{"compound": "PrTiGe(001)", "space_group": "P4/nmm", "method": "r2SCAN", "surface energy per unit area [J/m2]": 0.54}
{"compound": "ThRu3B2", "space_group": "P6/mmm", "system": "(10-11) surface", "method": "PBE", "surface energy per unit area [J/m2]": 2.02}